{"compound": "Ba4SeTe3", "space_group": "Pmmm", "system": "-0.8% biaxial strain in the (001) plane", "method": "r2SCAN", "static dielectric constant": 12.3}
{"compound": "SrMgAg2In2", "space_group": "P-3m1", "system": "+3% shear strain between [1-100] and [0001]", "method": "HSE06", "calculated band gap [eV]": 0.00}